First-principles data

Task: estimate the HSE result for substitutional Be on the Al site in ordered Ga₀.₁₂₅Al₀.₈₇₅N (Cm, No. 8) (chemically ordered alloy, 4b site, 4 N neighbors, mean bond length 1.89 Å) (remark: a further charge may be stable; not checked against measurements).
Answer: most positive stable charge state 0.00 e and lowest charge state that is stable -1 e

Task: estimate the PBEsol on HSE06 geometries result for substitutional B on the C site in 3C-SiC (F4̄3m, No. 216) (3C polytype, charge 0, spin 1/2, about C1 symmetry, nucleus: Si with 3 C at 1.88 to 1.91 Å and 1 B at 1.93 Å, 1.93 Å from the atom with the most spin) (remark: the isotropic part lacks core polarization).
Answer: isotropic ²⁹Si hyperfine parameter A_iso 6.66 MHz and axial component b of the ²⁹Si hyperfine tensor (A∥ = a + 2b) -2.44 MHz